Computed values

| Compound | Symmetry | Case | Functional | Remark | Electron effective mass [m_0] | experiment |
|---|---|---|---|---|---|---|
| CsInS2 | R-3m | on the lattice of CsScS2 | DFT-HSE06 | doubtful | 0.37 | - |
| orthorhombic C4H3F2N | Pbca | at 1 GPa | r2SCAN+D3(BJ) | - | 0.64 | - |
| triclinic C10H6S2 | P-1 | at 0.5 GPa | PBEsol+D3(BJ) | - | 1.64 | - |
| InPS | C2/m | - | DFT (LDA) | - | 0.23 | - |
| wurtzite zinc telluride | P63mc | -2% uniaxial strain along [11-20] | DFT (LDA) | - | 0.09 | unstrained ZnTe (F-43m): electron mass 0.12 m_e (average weighted mass) |
| monoclinic C20H28I2O4 | P21/c | - | rVV10 | - | 7.23 | - |
| CdSc2O4 | Fd-3m | at 4 GPa | GLLB-SC | - | 0.44 | - |
| cubic ordered RbMg0.5Cd0.5F3 | Fm-3m | +2% biaxial strain in the (001) plane, other dimensions held | DFT-r2SCAN | - | 0.55 | - |
| rhombohedral COSe | R3m | at 1 GPa | TASK | doubtful | 1.97 | - |
| InCoI3 | C2/m | - | r2SCAN+rVV10 | doubtful | 2.60 | - |
| rhombohedral InGa6As7 | R3 | - | HISS | - | 0.06 | - |
| orthorhombic BaP2O4H4 | Ccce | +0.5% uniaxial strain along [001] | BLYP+D3(BJ) | doubtful: it relaxed to a cell whose proportions differ from the given one's by over 8% | 0.58 | - |
| rhombohedral zinc selenide (ZnSe) | R3m | +1% biaxial strain in the (0001) plane | DFT-PBEsol | - | 0.09 | unstrained ZnSe (zincblende, F-43m): electron mass 0.14 m_e (300 K) |
| CdGa4Sb4Se | R3m | - | DFT-r2SCAN | - | 0.03 | - |
| monoclinic CuNCO | P21/m | - | rev-vdW-DF2 | - | 1.21 | - |
| orthorhombic CH3Br | Cmc21 | - | r2SCAN+D3(BJ) | - | 0.83 | - |
| BaHf4O9 | Pmmn | - | DFT-PBEsol | - | 0.53 | - |
| rhombohedral LuClAt2 | R3m | - | r2SCAN+rVV10 | doubtful | 0.52 | - |
| rhombohedral CS14 | R-3m | - | r2SCAN+D3(BJ) | - | 0.58 | - |
| hexagonal silicon pyrophosphate (SiP2O7) | P63/m | +2% biaxial strain in the (0001) plane, other dimensions held | revTPSS | - | 0.53 | - |
| hexagonal PbHOBr | P63mc | - | TASK | doubtful | 0.55 | - |
| Nb3TeBr7 | P3m1 | on the lattice of Nb3TeI7 | r2SCAN+D3(BJ) | - | 2.36 | - |
| monoclinic C22H14N2 | P21/c | - | DFT (LDA) | - | 1.57 | - |
| rhombohedral Cd6S5Se | R3m | at 2 GPa | DFT-r2SCAN | - | 0.14 | - |